First-principles data

According to r2SCAN+rVV10 shifted to the HSE06 gap, CeKI4 (C2/m, no. 12) has a RI at 589 nm (vibration direction 24° from a) of 1.80, a RI at 589 nm (along b) of 1.83 and an index of refraction at 589 nm for light polarized 36° from the c-axis of 1.86.